DFT results

Task: estimate the r2SCAN+rVV10 result for AgAlTeS in I212121.
Answer: effective mass of electrons 0.24 mₑ

Task: estimate the DFT-r2SCAN result for ordered Rb0.5Na0.5ReO4 in C2/m.
Answer: effective mass of electrons 5.40 mₑ